Computed values

r2SCAN meta-GGA run on RbPt2HgTl (I-4m2) finished: modulus of elasticity in shear = 19 GPa, elastic modulus = 52 GPa